First-principles data

## reaction Al(C2H5)(EtCp)* → Al(EtCp)* + C2H5* on Al/Ir-terminated IrAl(110)
harmonic transition-state theory on optB88-vdW//rev-vdW-DF2 results
remark: the same calculation in rev-vdW-DF2 missed its lab check on barriers; an adsorbate's ring lies on the surface, and has nearly left its metal; a much lower path may exist; no saddle was found on the path
log10(k<sub>1</sub>/s⁻¹), forward step, T = 200 °C: 4.5
log10(k<sub>1</sub>/s⁻¹), forward step, T = 300 °C: 6.3
log10(k<sub>1</sub>/s⁻¹), forward step, T = 400 °C: 7.6